According to MACE-MPA-0 (machine-learned potential), monoclinic Sc<sub>6</sub>HfZrO<sub>2</sub> (Cm) has a bulk modulus of 92 GPa.
At the GGA-PBEsol level, tetragonal VMn<sub>2</sub>Zn (P4/mmm) (remark: doubtful) shows a bulk modulus of 172 GPa.
According to GGA-PBEsol, orthorhombic Pt<sub>3</sub>Ni<sub>4</sub> (Immm) has a bulk modulus of 249 GPa.
According to HSE06, SrCaGa4 (F-43m) has a bulk modulus of 48 GPa.
At the optPBE-vdW level, monoclinic BaHBrCl (Pm) shows a bulk modulus of 28 GPa.
According to GGA-PBEsol, trigonal ZrTa<sub>7</sub>C<sub>4</sub> (P3m1) has a bulk modulus of 250 GPa.
According to PET-OMat-S (machine-learned potential), tetragonal MgCd<sub>2</sub>Hg<sub>2</sub>S<sub>5</sub> (I-4m2) has a bulk modulus of 52 GPa.
According to PET-OMAD-S (machine-learned potential), trigonal Ca<sub>2</sub>MgAg<sub>3</sub> (P-3m1) has a bulk modulus of 45 GPa.
According to PET-OMat-S (machine-learned potential), monoclinic Ag<sub>2</sub>In<sub>2</sub>STe<sub>3</sub> (C2) has a bulk modulus of 38 GPa.
At the r²SCAN level, orthorhombic platinum monosilicide shows a bulk modulus of 189 GPa.
According to GGA-PBEsol, monoclinic Ba<sub>2</sub>Hf<sub>3</sub>O<sub>8</sub> (C2/m) has a bulk modulus of 114 GPa.
According to GGA-PBEsol, BaIn4Sb2 (C2/m) has a bulk modulus of 37 GPa.